Simulation summary

## Ta [Im-3m], Ar trapped at a vacancy, Ar next to 9 Ta
DFT (r2SCAN) results
minimum Ar-Ta distance: 2.66 Å
d(Ar–V_Ta) with the vacancy at the nearest ideal Ta site: 0.69 Å